With rev-vdW-DF2, we obtain for trigonal TaHfSe3Te (P3m1) a DOS near EF (about ±0.4 eV) of 0.375 states/eV per atom.
Calculations on orthorhombic Pd-Au-Zn compound Pd6AuZn2 (Fmmm) with MACE-MPA-0 (machine-learned potential) yield a formation energy per atom of -0.31 eV/atom.
Experimentally, BeS (F-43m) has a band gap of 5.5 eV. Calculations on B3 BeS with HSE06 hybrid DFT yield a calculated max. energy gap near EF of 4.063 eV and a calculated energy gap between occupied and unoccupied states of 4.063 eV.
Calculations on tetragonal cesium gold carbide CsAuC2 (P4/mmm) with r2SCAN meta-GGA yield a mean atomic volume of 29.7 Å^3/atom.
Calculations on the rhombohedral Al5As2Sb3(11-20) surface (R3m) (8.4 Å thick film) with r2SCAN+SOC (remark: doubtful: it includes the strain energy of another functional's geometry) yield a surface energy per unit area of 0.63 J/m2.
Calculations on the monoclinic lanthanum copper oxide LaCuO3(1 0 0) surface (P21/c) (12.8 Å thick film) with r2SCAN+D4 yield a conduction band minimum below the vacuum level of 3.08 eV.
Calculations on tetragonal Ca-Ti-Ga compound CaTi2Ga4 (I4/mmm) with r2SCAN+SOC yield a DOS near EF (about ±0.2 eV) of 0.781 states/eV per atom.
With HISS, we obtain for monoclinic rubidium silver sulfide RbAgS3 (C2/c) a calculated direct gap Eg,dir of 3.077 eV.
Calculations on the neutral point defect V_Ni (site 4 of 5) in tetragonal Ta-Ni-Zn compound TaNi14Zn (P4/mmm) (32-atom cell, chemical potentials of the pure elements) with PET-OMat-S (machine-learned potential) yield a ΔEf of 1.24 eV.
With TPSS, we obtain for the point defect Se_Te (3-fold site) in triclinic cesium barium cadmium telluride Cs2BaCd2Te4 (P-1) (substitution level 1/12) (remark: doubtful: it includes the strain energy of another functional's geometry) a substitution energy E_sub of -0.29 eV.
With SevenNet-l3i5 (machine-learned potential), we obtain for Bi substituting for P in zinc-blende BP (F-43m) (1 in 27) a substitution energy E_sub of 3.26 eV.
Calculations on N substituting for S (site 2 of 3) in Pb6S5Se (P-3m1) (1 in 15) with HSE06 hybrid DFT (remark: doubtful) yield a total spin moment ms of the cell of 1 Bohr magnetons and a largest local magnetic moment (spin contribution) of 0.152 Bohr magnetons.
Calculations on W6Mo (C2/m) with PET-OMAD-S (machine-learned potential) yield a frequency of the lowest Γ-point optical mode (negative values denote imaginary frequencies) of 91.70 cm^-1.
With BEEF-vdW, we obtain for the tetragonal U-Ni-In compound U2Ni2In(1 0 0) surface (P4/mbm) (3.7 Å thick film) a DOS near EF (about ±0.2 eV) of 2.163 states/eV per atom, a spin polarization near EF of 37.92 % and a largest local magnetic moment (spin contribution) of 2.097 Bohr magnetons.
Calculations on the point defect Ba_La in orthorhombic La-Pd-Zn-Al compound La2Pd4ZnAl3 (C222) (substitution level 1/8) with r2SCAN meta-GGA yield a substitution energy E_sub of 1.06 eV.
Calculations on cubic calcium iron oxide CaFe3O4 (Pm-3m) with DFT (PBEsol) yield a mean atomic volume of 10.5 Å^3/atom.
With WC, we obtain for the neutral point defect V_Ba (next to 2 Al and 10 Ga) in orthorhombic Ba-Ga-Al compound Ba2Ga3Al (Fmmm) (24-atom cell, chemical potentials of the pure elements) (remark: doubtful: it includes the strain energy of another functional's geometry) a ΔEf of 3.43 eV.
Calculations on a neutral Tb vacancy in TbFe2Si2 (I4/mmm) (25-atom cell) with r2SCAN meta-GGA (remark: not the ground state; doubtful) yield a DOS near EF (about ±0.4 eV) of 0.781 states/eV per atom, a spin polarization near EF of -40.43 %, a total spin moment ms of the cell of 31.19 Bohr magnetons and a largest local magnetic moment (spin contribution) of 5.889 Bohr magnetons.
With DFT (PBEsol), we obtain for a (110) film of RhPdZnGa (about 8 Å thick, with Cd for the outermost Ga) (remark: doubtful) a workfunction of 4.63 eV.
Calculations on the point defect Fe_Pb in beta-PbO2 (P42/mnm) (substitution level 1/8) with rSCAN (remark: doubtful: it includes the strain energy of another functional's geometry) yield a substitution energy E_sub of 0.16 eV.
With r2SCAN meta-GGA, we obtain for the point defect In_Ge in orthorhombic tantalum niobium germanide TaNbGe (Pnma) (substitution level 1/8) a substitution energy E_sub of 1.99 eV.
With DFT (PBEsol), we obtain for the monoclinic potassium technetium oxide KTcO3(0 0 1) surface (P21/m) (13.0 Å thick film) a calculated direct gap Eg,dir of 0.962 eV.
Calculations on the point defect Te_Se (next to 3 Zr) in trigonal Sn3ZrS6Se2 (P3m1) (substitution level 1/6) with r2SCAN+rVV10 yield a calculated max. energy gap near EF of 0.266 eV and a calculated energy gap between occupied and unoccupied states of 0.266 eV.
Calculations on the tetragonal Mg-Ti-Au compound Mg2TiAu3(1 1 0) surface (P4/mmm) (8.9 Å thick film) with vdW-DF-C09 (remark: doubtful) yield a spin polarization near EF of 5.46 %.